Calculated properties

zinc-blende SiGe in F-43m, (110) surface, 5.9 Å film, hydrogen-capped; DFT (PBEsol); surface energy relative to the bulk and H2 molecules: 0.255 J/m²
Ge(111), film thickness: 16.4 Å, termination: H; DFT (PBEsol); surface energy relative to the bulk and H2 molecules: 0.315 J/m²
2H-SiC(101̄0) in P6₃mc, #186, film thickness: 10.7 Å, termination: H; rev-vdW-DF2 (remark: doubtful: it includes the strain energy of another functional's geometry); surface energy relative to the bulk and H2 molecules: 0.204 J/m²